Simulation summary

At the HSE03 level, Zr2Ti3C5 [R-3m] shows a density of states within about 0.4 eV of the Fermi level of 0.117 states/eV per atom. According to PBEsol, a neutral C interstitial in hexagonal LaRh₃Ga₂ [P6/mmm, hexagonal] (36-atom cell) has a density of states within about 0.4 eV of the Fermi level of 0.463 states/eV per atom. According to rVV10, Sn5Ge9 [Imm2] has a density of states within about 0.4 eV of the Fermi level of 0.106 states/eV per atom. At the vdW-DF2 level, tetragonal TiTaCu [P4/nmm, tetragonal] shows a density of states within about 0.4 eV of the Fermi level of 0.929 states/eV per atom. According to r2SCAN, monoclinic W₃MoO₈ [Cm, monoclinic] has a density of states within about 0.4 eV of the Fermi level of 0.184 states/eV per atom. At the HSEsol level, La2Zn4InGa3 [P-4m2] shows a density of states within about 0.4 eV of the Fermi level of 0.234 states/eV per atom. At the HISS level, Hg incorporated on the Zn sublattice in cubic ScAuZnIn [F4̄3m, cubic] (1 in 8) shows a density of states within about 0.4 eV of the Fermi level of 0.268 states/eV per atom. At the LDA level, a neutral Pt vacancy (site 4 of 5) in tetragonal WPt₁₄Pd [P4/mmm, tetragonal] (32-atom cell) shows a density of states within about 0.4 eV of the Fermi level of 1.183 states/eV per atom. At the PBEsol level, tetragonal Mg₂RhAu₄ [I4/mmm, tetragonal] shows a density of states within about 0.4 eV of the Fermi level of 0.394 states/eV per atom. At the r2SCAN level, hexagonal W₂Ru₃Co₃ [P6̄m2, hexagonal] shows a density of states within about 0.4 eV of the Fermi level of 0.813 states/eV per atom. According to LDA, As substituting for Si (next to 2 Nb, 4 Pd and 3 Ti) in TiNbPd2Si2 [Pmn21] (12.5% As) (remark: doubtful: the average over energy may be far from the value at the Fermi level itself, and can even change the other way) has a density of states within about 0.4 eV of the Fermi level of 0.600 states/eV per atom. According to LDA, famatinite Cu3SbS4 [I-42m] has a density of states within about 0.4 eV of the Fermi level of 0.298 states/eV per atom.